At the r²SCAN level, Cs₂PrTe₂I in P3̄m1 (remark: 4f moments left out) shows a net spin moment of 0.00 μB per atom. According to r²SCAN, Pd₂HfSe₂ in P3̄m1 has a net spin moment of 0.00 μB per atom. According to r²SCAN+U, Co₈(IO₃)(SO₄)₇F in Pm has a net spin moment of 0.00 μB per atom. At the GGA-PBEsol level, RbNbO3 in R3m shows a net spin moment of 0.00 μB per atom. At the r²SCANh level, YbHf₆O₁₀N₂ in P1 shows a net spin moment of 0.00 μB per atom. According to r²SCAN, LiMg3Zr4N8 in P-4m2 has a net spin moment of 0.05 μB per atom. According to r²SCAN, In(TeO4)(OH) in P-1 has a net spin moment of 0.00 μB per atom. At the r²SCAN level, MgMo3B8 in C2/m (remark: the magnetic order is undecided) shows a net spin moment of 0.00 μB per atom. According to HSE, Ra₃Ba₄O₂(O₂)₅ in I4/mmm has a net spin moment of 0.00 μB per atom. According to HSE, Yb2Hf3O8 in P-1 has a net spin moment of 0.00 μB per atom. At the r²SCAN+rVV10 level, Sc₂HfN₃ in P3̄m1 shows a net spin moment of 0.00 μB per atom. At the r²SCAN level, Co₂ZnSb in P3̄m1 shows a net spin moment of 0.00 μB per atom. At the r²SCAN level, PbTcO₃ in Cmc2₁ shows a net spin moment of 0.00 μB per atom. According to r²SCAN, PbGd₁₅O₂₄ in P1̄ (remark: the magnetic order is undecided) has a net spin moment of 0.00 μB per atom. At the HSE level, SmNiO₃ in R3̄ (remark: 4f moments left out) shows a net spin moment of 0.20 μB per atom. At the r²SCAN level, Sr₇Mg₅Si₈O₂₈ in P1 shows a net spin moment of 0.00 μB per atom. At the r²SCAN level, Ti2GaGe3 in Pmma shows a net spin moment of 0.00 μB per atom. At the r²SCAN+rVV10 level, HfZr2N3 in I4/mmm shows a net spin moment of 0.00 μB per atom. At the r²SCAN level, BiInHf2O8 in P2 shows a net spin moment of 0.00 μB per atom. At the r²SCAN+rVV10 level, Nb₂CSe₂ in P3m1 shows a net spin moment of 0.00 μB per atom. According to r²SCAN+U, NdFeO₃ perovskite (remark: 4f moments left out) has a net spin moment of 0.00 μB per atom. At the r²SCAN+U level, BaCdO₂ in P4̄m2 shows a net spin moment of 0.00 μB per atom. According to optB86b-vdW, Sr₃As₂S₆ in R3c has a net spin moment of 0.00 μB per atom. According to r²SCANh, RaSiP₂ in C2/c has a net spin moment of 0.00 μB per atom.